Computed values

1. orthorhombic Mg5Ag6In (space group No. 71): r2SCAN+SOC formation energy -0.20 eV/atom
2. hexagonal Sc6ZnTe2 (space group No. 189): PBEsol formation energy -0.68 eV/atom
3. CGeSi3 (space group Imm2): PET-OMat-S (machine-learned potential) formation energy 0.17 eV/atom
4. monoclinic Mg2SnO4 (space group No. 12): PBEsol formation energy -2.30 eV/atom
5. trigonal HfZr2S2Se4 (space group No. 156): r2SCAN+D3(BJ) formation energy -1.67 eV/atom
6. TiPtIn (space group P63/mmc): WC (remark: doubtful: it includes the strain energy of another functional's geometry) formation energy -0.56 eV/atom
7. TaNiAgAl (space group F-43m): MACE-MPA-0 (machine-learned potential) formation energy 0.00 eV/atom
8. orthorhombic AgTaNbSb3 (space group No. 24): PET-OMat-S (machine-learned potential) formation energy 0.00 eV/atom
9. trigonal Al3NiRh (space group No. 156): MS0 formation energy -0.77 eV/atom
10. ScAgNiGa (space group P63mc): HSE06 (remark: doubtful: it includes the strain energy of another functional's geometry) formation energy -0.44 eV/atom
11. monoclinic CdSn5Te6 (space group No. 12): r2SCAN formation energy -0.28 eV/atom
12. hexagonal CoMoAs2 (space group No. 194): r2SCAN formation energy -0.27 eV/atom